DFT results

Within r2SCAN+rVV10, the reaction Se-Se + H2O → Se-OH + H-Se of one molecule with one Se-Se bond in amorphous As2Se3 (at one 2.31 Å bond picked as typical, with the attacked Se bonded to 1 Se and 1 As, and the leaving Se to 1 Se and 1 As at an angle of 103° to the bond) (remark: this method missed its lab check on reaction energies; a learned potential made the glass) is found to have a change in Gibbs free energy on reaction at 1 bar per gaseous species and 25 °C of 1.39 eV, a change in Gibbs free energy on reaction at 1 bar per gaseous species and 400 °C of 1.93 eV and a change in Gibbs free energy on reaction at 1 bar per gaseous species and 900 °C of 2.60 eV.